Rb2EuBr4 [Pbam] by r2SCAN+rVV10 shifted to the HSE06 gap -> long-wavelength refractive index 1.64, electronic dielectric constant 2.68, RI at 589 nm 1.66, Δn (long-wavelength limit) 0.016, refractive-index anisotropy at 589 nm 0.022, Abbe number (νd) 32
alpha-zirconium sulphate by r2SCAN shifted to the HSE06 gap -> long-wavelength refractive index 1.78, electronic dielectric constant 3.16, RI at 589 nm 1.80, Δn (long-wavelength limit) 0.024, refractive-index anisotropy at 589 nm 0.026, Abbe number (νd) 45
Rb2PbS2 [P21/c] by r2SCAN+rVV10 shifted to the HSE06 gap -> long-wavelength refractive index 2.14, electronic dielectric constant 4.60, RI at 589 nm 2.31, Δn (long-wavelength limit) 0.138, refractive-index anisotropy at 589 nm 0.167, optical absorption edge at 1 μm⁻¹ (direct transitions only) 2.71 eV
InPF6 [R-3m, No. 166] by r2SCAN shifted to the HSE06 gap -> long-wavelength refractive index 1.55, electronic dielectric constant 2.42, RI at 589 nm 1.58, Δn (long-wavelength limit) 0.010, refractive-index anisotropy at 589 nm 0.013, Abbe number (νd) 34
YAcC3N6 [R3, No. 146] by r2SCAN shifted to the HSE06 gap -> long-wavelength refractive index 1.87, electronic dielectric constant 3.49, RI at 589 nm 1.92, Δn (long-wavelength limit) 0.459, refractive-index anisotropy at 589 nm 0.508, Abbe number (νd) 25
C10H10FeN12O2 [P21/c, No. 14] by r2SCAN+rVV10 shifted to the HSE06 gap -> long-wavelength refractive index 1.92, electronic dielectric constant 3.67, RI at 589 nm 2.02, Δn (long-wavelength limit) 0.521, refractive-index anisotropy at 589 nm 0.683, optical absorption edge at 1 μm⁻¹ (direct transitions only) 2.78 eV
Y4Te3S4 [C2/m, No. 12] by r2SCAN+rVV10 shifted to the HSE06 gap -> long-wavelength refractive index 2.76, electronic dielectric constant 7.61, RI at 589 nm 3.38, Δn (long-wavelength limit) 0.400, refractive-index anisotropy at 589 nm 1.366, optical absorption edge at 1 μm⁻¹ (direct transitions only) 2.10 eV
Ba2CdO6H6 [P21/c, No. 14] by r2SCAN shifted to the HSE06 gap -> long-wavelength refractive index 1.72, electronic dielectric constant 2.96, RI at 589 nm 1.74, Δn (long-wavelength limit) 0.008, refractive-index anisotropy at 589 nm 0.008, Abbe number (νd) 50
Al3Ca6Si8N18 [P1, No. 1] by r2SCAN shifted to the HSE06 gap -> long-wavelength refractive index 2.13, electronic dielectric constant 4.56, RI at 589 nm 2.03, Δn (long-wavelength limit) 0.240, refractive-index anisotropy at 589 nm 0.284, optical absorption edge at 1 μm⁻¹ (direct transitions only) 1.58 eV
C10H12ClCuNO4 [P-1, No. 2] by r2SCAN+rVV10 shifted to the HSE06 gap -> long-wavelength refractive index 1.65, electronic dielectric constant 2.72, RI at 589 nm 1.67, Δn (long-wavelength limit) 0.135, refractive-index anisotropy at 589 nm 0.143, Abbe number (νd) 45
MnBaKCl5 [C2/c, No. 15] by r2SCAN+U+rVV10 shifted to the HSE06 gap -> long-wavelength refractive index 1.60, electronic dielectric constant 2.56, RI at 589 nm 1.62, Δn (long-wavelength limit) 0.020, refractive-index anisotropy at 589 nm 0.021, Abbe number (νd) 43
RbFrI2 [R-3m, No. 166] by r2SCAN shifted to the HSE06 gap + SOC -> long-wavelength refractive index 1.72, electronic dielectric constant 2.95, RI at 589 nm 1.76, Δn (long-wavelength limit) 0.005, refractive-index anisotropy at 589 nm 0.006, Abbe number (νd) 26